First-principles data

When Ni5SnTe2 (001) in I4/mmm, No. 139 is calculated with r²SCAN+rVV10, the vacuum work function is 4.38 eV.

We ran r2SCAN meta-GGA on ZrNb8 (01-12) in R-3, No. 148 and found that its vacuum work function is 3.97 eV.

When Mo2Tc (21-32) in P-3m1, No. 164 is calculated with r²SCAN+rVV10, the vacuum work function is 4.33 eV.

When the (131) surface of YBeGe2 in Cmcm is calculated with r²SCAN+rVV10, the vacuum work function is 4.08 eV.

We ran r2SCAN meta-GGA on NiAlSi (101) in P4/nmm, No. 129 (NSP calculation) and found that its vacuum work function is 4.73 eV.

We ran r2SCAN meta-GGA on YZn2Ga (131) in Cmcm, No. 63 and found that its vacuum work function is 4.02 eV.

We ran DFT (PBEsol) on the (001) surface of ScTi2Ru3 in P4/mmm and found that its vacuum work function is 2.75 eV.

We ran r²SCAN+rVV10 on Sr6Ca2YO9 (01-16) in P-3m1, No. 164 and found that its vacuum work function is 2.50 eV.

We ran r2SCAN meta-GGA on FeNi2Pt (010) in Cmcm, No. 63 and found that its vacuum work function is 4.83 eV.

We ran r²SCAN+rVV10 on the (001) surface of Ta2As in P4/nmm and found that its vacuum work function is 4.87 eV.

When Y2BC (40-1) in C2/m, No. 12 is calculated with r²SCAN+rVV10, the vacuum work function is 3.26 eV.

We ran r2SCAN meta-GGA on the (110) surface of TiAl4 in I4/m and found that its vacuum work function is 3.94 eV.

When NbRhGe (101) in Pnma, No. 62 is calculated with r²SCAN+rVV10, the vacuum work function is 4.26 eV.

We ran r2SCAN meta-GGA on Cs6O (110) in I4/mmm, No. 139 and found that its vacuum work function is 1.73 eV.

We ran r2SCAN meta-GGA on ScTi2B6 (11-21) in P6/mmm, No. 191 and found that its vacuum work function is 4.18 eV.

When the (21-1) surface of Ti5N2 in C2/c is calculated with r2SCAN meta-GGA, the vacuum work function is 3.21 eV.